[HSE06 on r2SCAN geometries] Mo2N [I41/amd], Co migration by the vacancy mechanism, on Mo's site, paired with a vacancy of Mo (remark: a hybrid on so coarse a k-mesh is unreliable in a metal): μ(Co) at the transition state = 1.73 Bohr magnetons
[r2SCAN+rVV10] lone calcium adatom on suspended monolayer 1H-WSe2 with a tungsten monovacancy, as-landed position, atom supplied from below (remark: this method missed its lab check): out-of-plane position relative to the sheet center plane = -3.22 Å
[RPBE//r2SCAN+rVV10] HfF4(100) with one added HfF4 unit, reaction Hf* + 4 F* + 2 HBr(g) → HfF2Br2(g) + 2 HF(g) at the added Hf atom (originally bonded to 6 F), 1.52 nm² cell (remark: r2SCAN+rVV10 missed its lab check on which materials etch): overall energy of reaction per atom etched = 0.32 eV
[r2SCAN-D4/SMD//B3LYP-D4] the aqueous cleavage of the Hf-N bond of Hf(OH)3-NHHf(OH)3 (a cluster model of the oxidised surface of a nitride of Hf) by acid hydrolysis with H3O⁺, 3 further explicit waters, etchant at 1 mol/L, hydrolysis (remark: this method missed its lab check; includes the metal's uptake of water; the metal may hold too few waters; forms with a further bridge, which can be much lower, were left out): reactant-complex free energy at 25 °C, referenced to the free reactants = -169.9 kJ mol⁻¹, Gibbs energy ΔG of the post-reactive complex relative to the reactants at infinite separation (25 °C) = -237.0 kJ mol⁻¹